DFT results

| compound | space group | system | theory | remark | result |
|---|---|---|---|---|---|
| Hf3NbO8 | Pm-3m | -1.5% biaxial strain in the (001) plane | DFT-PBEsol | doubtful: the average over energy may be far from the value at the Fermi level itself, and can even change the other way | density of states N(E) averaged over approximately E_F ± 0.4 eV 0.319 states/eV per atom |
| La2Pd3IrSn4 | P4mm | - | DFT-PBE | - | ΔH_f -0.8 eV per atom |